Computed values

formula, symmetry, functional, formation energy [eV per atom]
Sr₂Mg₂SiSn, "P2₁/m, No. 11", r²SCAN, -0.56